DFT results

DFT-PBEsol run on PbGeP2O8 (space group C2/c, #15), neutral Pb-on-P antisite defect (Pb(P)), 48-atom supercell, referenced to the pure elements finished: formation energy = 8.95 eV
MS-B86bl run on Sr4In8O15N (space group Pm, #6) finished: largest atomic spin magnetic moment = 0.546 μB
HSE12s run on V5Cr4Zn (space group P4/mmm), (101) surface, 11.4 Å film finished: work function φ = 3.71 eV
SCAN+rVV10 run on Hf4TiV2N7 (space group R3m, #160), Nb-for-Hf substitution (Nb(Hf)) (site 4 of 4), Nb doping level: 25% (remark: not the ground state; doubtful) finished: density of states N(E) averaged over approximately EF ± 0.4 eV = 0.465 states/eV per atom
PET-OMat-S (machine-learned potential) run on Hf2CN (space group I41/amd), (101) surface, 8.1 Å film finished: surface energy = 2.02 J/m^2
DFT-r2SCAN run on α-Cu3V2O8 (space group P-1, #2), Au-for-Cu substitution (Au(Cu)) (4-fold site), 1/6 substitution finished: cell length a = 5.190 Å, b lattice parameter = 5.417 Å, cell length c = 6.544 Å, doped-site bond distance d_avg, averaged over the 4 nearest neighbours = 2.003 Å, volume change per atom = 2.533 %
DFT-PBEsol run on In2Ga3As3Sb2 (space group Cm, #8), (010) surface plane, film 6.4 angstroms in thickness finished: VBM depth below vacuum = 4.79 eV
DFT-HSE06 run on Li2FeBr4 (space group Cmmm, #65), Cr-for-Fe substitution (Cr(Fe)), 1/4 substitution (remark: doubtful: the run may have ended in a false, metastable or unconverged electronic or spin state) finished: computed electronic gap between occupied and empty levels = 2.848 eV
DFT-PBEsol run on HfMn (space group Fd-3m), Mo substituting for Hf, 1 in 12 (remark: doubtful) finished: cell length a = 11.40 Å, doped-site bond distance d_avg, averaged over the 14 nearest neighbours = 2.944 Å, volume change per atom = -1.139 %
DFT-PBEsol run on Mo3S3Br (space group R-3, #148), neutral Br-on-Mo antisite defect (Br(Mo)), 28-atom supercell, referenced to the pure elements finished: formation energy = 4.42 eV
WC run on Ba2AgZn3 (space group Fmmm), neutral Ba vacancy (next to 2 Ag and 10 Zn), 24-atom cell, from the pure elements (remark: doubtful: it includes the strain energy of another functional's geometry) finished: formation energy = 4.41 eV
DFT-r2SCAN run on Hf4NiSn (space group P4/mcc, #124), Bi-for-Sn substitution (Bi(Sn)), 1/4 substitution finished: density of states N(E) averaged over approximately EF ± 0.4 eV = 0.944 states/eV per atom
SCAN run on KSnH (space group Ama2, #40), (100) surface plane, film 14.0 angstroms in thickness finished: CBM depth below vacuum = 2.64 eV
DFT-r2SCAN run on MoRuAl (space group I4mm, #107), (110) surface plane, film 6.2 angstroms in thickness finished: density of states N(E) averaged over approximately EF ± 0.2 eV = 0.609 states/eV per atom
DFT-HSE06 run on Ta5Mo3 (space group P4/mmm, #123), (110) surface plane, film 9.1 angstroms in thickness finished: work function φ = 4.76 eV
DFT-PBEsol run on WV3Se8, 2D sheet finished: work function φ = 5.47 eV